Computed values

Ni1 Pt1 (No. 6) by r²SCAN -> mean atomic volume 13 Å³ per atom
C12H17FN2O3 (No. 2) by r2SCAN+rVV10 -> mean atomic volume 8 Å³ per atom